First-principles data

DFT (PBE) run on AlSb (space group F-43m), -3% biaxial strain in the (001) plane finished: hole conductivity effective mass (directional harmonic mean) = 0.174 m_e, strain energy = 14.45 meV/atom, mean in-plane stress σ∥ (positive = tensile) = -2.639 GPa [experiment: unstrained AlSb (F-43m): hole mass 0.4 m_e]
DFT (PBEsol) run on orthorhombic Si2GeO6 (space group C222) (remark: doubtful) finished: hole conductivity effective mass (directional harmonic mean) = 2.635 m_e
GLLB-SC run on ordered MoS1.5Te0.5, 2D sheet, both in-plane lattice constants changed by +3% finished: hole conductivity effective mass (directional harmonic mean) = 1.832 m_e
DFT (PBEsol) run on rhombohedral Pb2SnHfO6 (space group R3m) (remark: doubtful) finished: hole conductivity effective mass (directional harmonic mean) = 1.808 m_e
DFT (PBE) run on In2Ga5P7 (space group R3m), +1.5% biaxial strain in the (0001) plane finished: hole conductivity effective mass (directional harmonic mean) = 0.186 m_e, strain energy = 4.583 meV/atom, mean in-plane stress σ∥ (positive = tensile) = 2.222 GPa
r2SCAN meta-GGA run on tetragonal Cs3ZnBr5 (space group I4/mcm), -4.5% (001) biaxial strain (remark: doubtful) finished: hole conductivity effective mass (directional harmonic mean) = 1.846 m_e
DFT-LDA run on monoclinic lithium hafnate (space group C2/c) finished: hole conductivity effective mass (directional harmonic mean) = 1.226 m_e
vdW-DF-C09 run on orthorhombic ordered Sn0.5Si0.5O2 (space group Pmn21) finished: hole conductivity effective mass (directional harmonic mean) = 1.889 m_e
r2SCAN meta-GGA run on tetragonal trisodium vanadate (space group I-42m) (remark: doubtful) finished: hole conductivity effective mass (directional harmonic mean) = 6.963 m_e
DFT-LDA run on orthorhombic zirconium germanate (space group Pmmn) finished: hole conductivity effective mass (directional harmonic mean) = 1.425 m_e
DFT (PBEsol) run on orthorhombic zirconium dioxide (space group Ccce), constrained to the TiO2 lattice (remark: doubtful) finished: hole conductivity effective mass (directional harmonic mean) = 1.012 m_e
r2SCAN meta-GGA run on monoclinic H2CdGeO4 (space group Pm), biaxially strained by -3% in the (001) plane, cell otherwise fixed finished: hole conductivity effective mass (directional harmonic mean) = 1.496 m_e
PW91 run on trigonal thallium pyrovanadate (space group P-3m1), -1% strain applied along the [1-100] axis finished: hole conductivity effective mass (directional harmonic mean) = 0.710 m_e
PBE+D3 run on monoclinic magnesium metasilicate (space group Cm) (remark: doubtful) finished: hole conductivity effective mass (directional harmonic mean) = 1.552 m_e
RPBE run on orthorhombic sodium hydroxide (space group Pbcm) finished: hole conductivity effective mass (directional harmonic mean) = 1.624 m_e
DFT (PBEsol) run on BaSrZr2O6 (space group P4/mmm), +2.4% biaxial strain in the (001) plane (remark: doubtful) finished: hole conductivity effective mass (directional harmonic mean) = 1.281 m_e
DFT (PBEsol) run on tetragonal Cs3NbO8 (space group I-42m) (remark: doubtful) finished: hole conductivity effective mass (directional harmonic mean) = 4.481 m_e
DFT-LDA run on monoclinic ordered Sn1.5Ge0.5SiN4 (space group Pm), biaxially strained by +2% in the (100) plane, cell otherwise fixed (remark: doubtful) finished: hole conductivity effective mass (directional harmonic mean) = 1.703 m_e
DFT (PBE) run on AlInGa2O6 (space group R3) (remark: doubtful) finished: hole conductivity effective mass (directional harmonic mean) = 1.540 m_e
GLLB-SC run on GeSiN2O (space group Cc), +2% uniaxial strain along [010], other dimensions held finished: hole conductivity effective mass (directional harmonic mean) = 4.474 m_e
DFT (PBE) run on KAgPdBr4 (space group Pmmm) finished: hole conductivity effective mass (directional harmonic mean) = 1.485 m_e
DFT (PBEsol) run on spinel cobalt rhodite (remark: doubtful: the gap is so narrow that the bands may be inverted) finished: hole conductivity effective mass (directional harmonic mean) = 0.580 m_e
PBE+D3 run on monoclinic ordered CdS0.25Se0.25Te0.5 (space group Pm), P = 2 GPa finished: hole conductivity effective mass (directional harmonic mean) = 0.152 m_e
DFT-LDA run on rhombohedral ordered Mg0.5Zn0.5GeO3 (space group R3) (remark: doubtful) finished: hole conductivity effective mass (directional harmonic mean) = 2.485 m_e
DFT (PBE) run on CaAu2O4 (space group I41/a) (remark: doubtful) finished: hole conductivity effective mass (directional harmonic mean) = 3.575 m_e
DFT (PBE) run on ScAlO3 (space group R3c), +1% biaxial strain in the (0001) plane finished: hole conductivity effective mass (directional harmonic mean) = 1.047 m_e, strain energy = 2.646 meV/atom, mean in-plane stress σ∥ (positive = tensile) = 4.487 GPa
DFT (PBE) run on tetragonal zirconium oxysulfide (space group P4/nmm), biaxially strained by +1.5% in the (001) plane, cell otherwise fixed finished: hole conductivity effective mass (directional harmonic mean) = 0.483 m_e, strain energy = 7.112 meV/atom, mean in-plane stress σ∥ (positive = tensile) = 5.548 GPa
GFN1-xTB (tight binding) run on ZrTi3O8 (space group Cm), +2.4% biaxial strain in the (100) plane (remark: doubtful) finished: hole conductivity effective mass (directional harmonic mean) = 3.544 m_e
DFT (PBE) run on InSe, sheet, -0.75% biaxial strain in its plane finished: hole conductivity effective mass (directional harmonic mean) = 4.024 m_e, strain energy = 0.811 meV/atom, mean normal membrane stress (tension positive) = -0.484 N/m
DFT (PBEsol) run on monoclinic titanium orthosilicate (space group C2) (remark: doubtful) finished: hole conductivity effective mass (directional harmonic mean) = 1.520 m_e
DFT (PBEsol) run on orthorhombic Na4SeSO8 (space group F222), -1.2% strain applied along the [100] axis (remark: doubtful) finished: hole conductivity effective mass (directional harmonic mean) = 5.071 m_e
r²SCAN+D3(BJ) run on MgSn5O6 (space group Pm), at 5 GPa finished: hole conductivity effective mass (directional harmonic mean) = 0.748 m_e